Simulation summary

1. BeZnTe2 in P-4m2, uniaxially strained by -0.8% along [110]: r2SCAN energy relative to the unstrained cell 0.312 meV/atom, uniaxial stress, positive in tension -0.478 GPa